First-principles data

* La2PtSe (P63/mmc), neutral Se vacancy, 32-atom cell: r2SCAN average outward displacement of the defect's nearest neighbors 0.046 Å, maximum host-atom displacement 0.046 Å
* orthorhombic Ta6NbMo (Cmmm), neutral antisite Nb on the Mo sublattice (NbMo), cell size N_atoms = 32: r2SCAN average outward displacement of the defect's nearest neighbors 0.052 Å, maximum host-atom displacement 0.061 Å
* Ga6NP5 (P3m1), neutral Ga vacancy (site 6 of 6), 48-atom cell: r2SCAN average outward displacement of the defect's nearest neighbors -0.171 Å, maximum host-atom displacement 0.202 Å
* monoclinic Ba3WO5Cl2 (P2_1/m), neutral W vacancy (VW), cell size N_atoms = 44: HSE06 average outward displacement of the defect's nearest neighbors -0.232 Å, maximum host-atom displacement 1.770 Å
* tetragonal ordered GaAs0.25Sb0.75 (P-4m2), neutral Sb vacancy (VSb) (site 1 of 2), cell size N_atoms = 32: r2SCAN average outward displacement of the defect's nearest neighbors -0.191 Å, maximum host-atom displacement 0.194 Å
* rhombohedral MgSnIn4Se8 (R3m), neutral antisite Sn on the Se sublattice (SnSe) (next to 3 In and 1 Mg), cell size N_atoms = 28: r2SCAN average outward displacement of the defect's nearest neighbors 0.026 Å, maximum host-atom displacement 0.299 Å
* tetragonal Rb2KMnF6 (I4/m), neutral Rb vacancy (VRb), cell size N_atoms = 30: r2SCAN average outward displacement of the defect's nearest neighbors 0.135 Å, maximum host-atom displacement 0.288 Å
* hexagonal Ti4InSnC2 (P-6m2), neutral antisite Ti on the In sublattice (TiIn), cell size N_atoms = 32: r2SCAN average outward displacement of the defect's nearest neighbors -0.007 Å, maximum host-atom displacement 0.029 Å
* tetragonal CoCu4Al2 (I4mm), neutral Cu vacancy (VCu) (next to 4 Al, 4 Co and 4 Cu), cell size N_atoms = 35: r2SCAN (remark: doubtful: the cells may be in different spin or electronic states, so their differences needn't come from the stated change) average outward displacement of the defect's nearest neighbors -0.032 Å, maximum host-atom displacement 0.090 Å
* Sn2GeSi11 (Cm), neutral Si vacancy (site 3 of 11), 42-atom cell: PBEsol average outward displacement of the defect's nearest neighbors -0.476 Å, maximum host-atom displacement 2.010 Å
* In2Ga3As4Sb (Cm), neutral Ga vacancy (next to 2 As and 2 Sb), 30-atom cell: r2SCAN average outward displacement of the defect's nearest neighbors -0.269 Å, maximum host-atom displacement 0.343 Å
* monoclinic HfNb2TiO8 (C2), neutral Nb vacancy (VNb), cell size N_atoms = 36: r2SCAN average outward displacement of the defect's nearest neighbors 0.235 Å, maximum host-atom displacement 0.488 Å